Simulation summary

Q: What does r2SCAN meta-GGA give for Cu (fcc) sigma-9 (221)[11̄0] symmetric tilt boundary containing Mo (Γ = 1/0.77 atoms/nm²) (remark: this method missed its lab check)?
A: The ΔE_seg for the most stable segregation site, bulk Cu substitutional reference (negative = attractive) is -0.20 eV.